Simulation summary

Ni3Cu3Sn2 (Amm2) | MACE-MPA-0 (machine-learned potential) | B0 131 GPa
ordered In0.5Ga0.25Al0.25Sb (Fmm2), under biaxial strain of +0.75% in the (001) plane | PBE | calculated Eg 0.00 eV
ordered MoS1.5Se0.5 (Pm) | PBE+D3(BJ) | density 5.680 g/cm^3 | mean nearest-neighbor separation 2.417 angstrom | cell parameter a 7.097 angstrom | lattice parameter b 3.184 angstrom | unit-cell parameter c 9.616 angstrom | β angle of the conventional unit cell 99.10 °
Mn2AsCl (P-6m2) | r²SCAN+rVV10 | largest on-site spin moment 4.188 μ_B
CdHg5Te6 (C2), under biaxial strain of +3% in the (001) plane, other dimensions fixed | LDA | energy relative to the unstrained structure 13.66 meV atom⁻¹ | ⟨σ∥⟩ (tension positive) 2.347 GPa
Mg4ScNbO8 (I-4), lattice parameters set to Mg4AlNbO8 values | PBE | calculated lowest direct bandgap 3.367 eV
Mg4ZrN4 (P-43m) | GW (G₀W₀@PBEsol) | calculated Eg 3.34 eV
Al2NP (P3m1), +2.4% biaxial strain in the (10-10) plane, other dimensions held | PBEsol | min. optical phonon freq. at Γ (imag. as negative) 146.3 cm^-1
ordered Ba1.5Sr0.5MnO3 (Cc) | PBE+U | heat of formation -2.63 eV per atom
Zr2CN (P4/mmm) | PET-MAD-S 1.6 (machine-learned potential) | configurational energy (R-3m ordering taken as zero) 17.34 meV atom⁻¹
EuPd3P (P4/nmm) | PBE+U | heat of formation -0.80 eV per atom
sphalerite (ZnS), uniaxial strain ∥ [111]: +1.6% | PBEsol | calculated lowest direct bandgap 2.006 eV [experiment: unstrained ZnS (zinc blende, F-43m): band gap 3.68 eV (direct, bulk)]
InGa3As3Sb (Cm), +4.5% uniaxial strain along [001], other dimensions held | PBEsol | calculated Eg 0.00 eV
YAl2BN4 (Pm) | optB88-vdW (remark: doubtful: it includes the strain energy of another functional's geometry) | heat of formation -1.24 eV per atom
anatase TiO2 (I41/amd), started as C2/c | Buckingham (force field) | energy relative to anatase 0.000 meV atom⁻¹
IrPtO4 (Cmmm) | PBE | density of electronic states g(E) within roughly 0.2 eV on either side of the Fermi level 0.704 states/eV per atom